Simulation summary

r2SCAN with semicore states run on amorphous InGaZnO4 cooled from the melt at 3 K/ps, Ga atom (bonded to 5 O at 1.89 to 1.99 Å), pristine, quenched model 4 (remark: such values missed their lab check; a learned potential made the glass) finished: quadrupole interaction constant C_Q of the ⁷¹Ga nucleus = 15.8 MHz